Calculated properties

According to r2SCAN, Cd6MgZnS6Se2 (Fmm2) (+3.6% biaxial strain in the (010) plane) has a hole effective mass (harmonic mean over directions) of 0.401 m_0, an energy relative to the unstrained structure of 17.91 meV atom⁻¹ and a direction-averaged in-plane stress σip (positive for tension) of 3.315 GPa. According to HSE06, In₃AlP₂Sb₂ (Amm2, no. 38) (remark: doubtful: it includes the strain energy of another functional's geometry) has an energy relative to the ordered Fmm2 structure of 2.055 meV atom⁻¹. According to PBEsol, MnFeCoNi (I4̄m2, no. 119) (pressure: 3 GPa) has a N(E) within ~0.2 eV of EF of 1.153 states/eV per atom, an average vF of 2.536 10⁵ m/s, a spin polarisation in the vicinity of the Fermi level of 37.05 %, a maximum local spin moment of 1.847 μ_B, a MAE per atom (> 0 for easy axis) of 0.026 meV atom⁻¹ and a MAE density (easy axis if positive) of 0.413 MJ/m³. At the PET-OMat-S (machine-learned potential) level, Ta₈Sn (I4/mmm, no. 139) shows a VRH shear modulus G of 55.67 GPa, a Hill-averaged Young's modulus of 150.5 GPa, a C11 of 213.5 GPa, a C12 of 158.9 GPa, a C13 of 137.0 GPa and a C33 of 229.7 GPa. According to r2SCAN, FeSn₅ (I4/mcm, no. 140) has a C13 of 48.30 GPa, a C33 of 96.14 GPa, a C44 of 11.83 GPa, a maximum local spin moment of 2.901 μ_B, a VRH Poisson's ratio of 0.371 and a polycrystalline longitudinal elastic wave velocity vl of 3.266 km/s. According to r2SCANh, SrO2 (I4/mmm) (+1% uniaxial strain along [100]) has a theoretical electronic band gap of 4.3 eV. According to LDA, HfTi₃Sn₂ (P3m1, no. 156) has a theoretical electronic band gap of 0.0 eV. At the r2SCAN level, UPtPb (P6̄2m, no. 189) shows a V/N of 24 Å3/atom. According to HSE06, Gd₄BiSbN₄ (P4/mmm, no. 123) has a N(E) within ~0.2 eV of EF of 0.324 states/eV per atom, a spin polarisation in the vicinity of the Fermi level of 53.13 % and a maximum local spin moment of 6.922 μ_B. According to r2SCAN, ScGaAl₂N₄ (C2/m, no. 12) has a V/N of 9 Å3/atom. According to SevenNet-l3i5+D3(BJ) (machine-learned potential), Cd₄ZnSe₅ (I4̄, no. 82) (-3.6% (001) biaxial strain) has a V/N of 27 Å3/atom. At the r2SCAN level, hafnium triselenide (P2₁/m, no. 11) (-2% (001) biaxial strain) shows an onset of the high-absorption region (α ≥ 10/μm) of 1.593 eV, a reflectance at 589 nm of 34.17 %, a refractive index n (λ = 589 nm) of 3.470, an extinction coefficient k at 589 nm of 1.051, a refractive index n (λ = 193 nm) of 1.952 and an extinction coefficient k at 193 nm of 2.251. According to r2SCAN+D3(BJ), Ta₆Te₃S (Amm2, no. 38) (pressure: 4 GPa) has a lattice parameter a of 4.791 Å, a b-axis length of 4.800 Å, a length of lattice vector c of 17.59 Å, a calculated density of 12.32 g/cm3, an average nearest-neighbour interatomic distance of 2.731 Å and a d_min(Ta–first shell) of 2.562 Å. At the r2SCAN level, BaScGeF (P4/nmm, no. 129) (at the lattice parameters of BaAlGeF) shows a theoretical electronic band gap of 0.0 eV. At the LDA level, Zr₅Ru₄In (P4/mmm, no. 123) ([100] axis strained uniaxially by +2.4%) shows a theoretical electronic band gap of 0.0 eV. According to PBEsol, TiRh7 (Fm-3m) (-1% biaxial strain in the (110) plane) has an energy relative to the unstrained structure of 5.149 meV atom⁻¹ and a direction-averaged in-plane stress σip (positive for tension) of -6.209 GPa.